Simulation summary

Task: estimate the RPBE result for AsAu<sub>6</sub>S<sub>6</sub>Sb (space group R3).
Answer: calculated energy band gap 1.1 eV

Q: What does MACE-MPA-0+D3(BJ) (machine-learned potential) give for ordered Ga<sub>0.5</sub>Al<sub>0.5</sub>As<sub>0.75</sub>P<sub>0.25</sub> (space group Pm)?
A: The formation energy per atom is -0.4 eV atom⁻¹.

Task: estimate the PBE+D3(BJ) result for a nanosheet of Ti2N2ClBr (space group R3m, rhombohedral) (3 monolayers) (remark: doubtful).
Answer: IP 5.2 eV

Task: estimate the GGA-PBE result for a neutral missing oxygen atom (V<sub>O</sub>) (site 2 of 6) in MgO<sub>3</sub>Zn<sub>2</sub> (space group P1) (24-atom simulation cell).
Answer: mean outward NN displacement Δr around the defect -0.032 Å and displacement d<sub>max</sub> of the most displaced host atom 0.762 Å

Task: estimate the GGA-PBEsol result for a (010) slab of C<sub>5</sub>Ta<sub>4</sub>V (space group Immm) (thickness t = 4.4 Å).
Answer: WF 3.4 eV

Q: What does GGA-PBEsol give for a (110) slab of B1 aluminium nitride (thickness t = 10.0 Å)?
A: The IP is 4.6 eV.
When AlN (P63mc) is measured, the ionisation energy is 9.5 eV (air-exposed epitaxial film, unchanged after sputter and anneal, synchrotron ARUPS).

Task: estimate the revPBE+D3 result for ordered Mg<sub>0.5</sub>Zn<sub>0.5</sub>Al<sub>2</sub>O<sub>4</sub> (space group F-43m) (remark: doubtful: it includes the strain energy of another functional's geometry).
Answer: formation energy per atom -2.9 eV atom⁻¹

Task: estimate the r2SCAN meta-GGA result for GeSc<sub>2</sub>Se<sub>2</sub>Te<sub>2</sub> (space group R3m).
Answer: density of electronic states g(E) within roughly 0.4 eV on either side of the Fermi level 0.197 states/eV per atom

Task: estimate the GGA-PBEsol result for a neutral bismuth-on-antimony antisite (Bi<sub>Sb</sub>) in Bi<sub>2</sub>In<sub>3</sub>Sb (space group P3m1) (24-atom simulation cell, with respect to the elemental phases).
Answer: E<sub>form</sub> 0.2 eV

Task: estimate the GGA-PBE result for a (100) slab of O<sub>5</sub>TiW (space group Pmn2<sub>1</sub>) (thickness t = 3.8 Å).
Answer: mean distance to the closest neighbouring atom 1.779 Å, separation of the film's two opposite outermost atomic planes 3.143 Å and shortest interatomic distance 1.716 Å

Q: What does PBE0@PBE give for a 2D sheet of ordered W<sub>0.5</sub>Mo<sub>0.5</sub>Se<sub>2</sub> (space group C2/m) (thickness of 2 layers)?
A: The IP is 5.6 eV.

Task: estimate the r2SCAN+rVV10 result for a 2D sheet of HgPSe<sub>3</sub> (space group C2/c) (1L) (remark: doubtful: it includes the strain energy of another functional's geometry).
Answer: formation energy per atom -0.1 eV atom⁻¹